At the LDA level, tetragonal Ta<sub>2</sub>Ni<sub>4</sub>Al<sub>3</sub>Ge<sub>3</sub> in I4/mmm (remark: doubtful: it includes the strain energy of another functional's geometry) shows a ΔH<sub>mix</sub> relative to TaNi<sub>2</sub>Al<sub>3</sub> (P4/mmm) and TaNi<sub>2</sub>Ge<sub>3</sub> (P4/mmm) of -32.05 meV/atom.